Calculated properties

Na2LiCa6N3Se3 [C2/m, no. 12] by DFT (r2SCAN) => shortest Na nearest-neighbour distance 2.285 angstrom, first-shell Na bond distance (max.) 2.326 angstrom
Na3CrH6 [C2/m] by hybrid DFT (HSE06) => shortest Na nearest-neighbour distance 2.193 angstrom, first-shell Na bond distance (max.) 2.453 angstrom